BaSrTlTaO₆ in F4̄3m / GGA-PBEsol (remark: doubtful: the cell and its end members may not have kept one structure) / energy of mixing from Sr2TlTaO6 and Ba2TlTaO6 in the Fm-3m structure: 2.174 meV/atom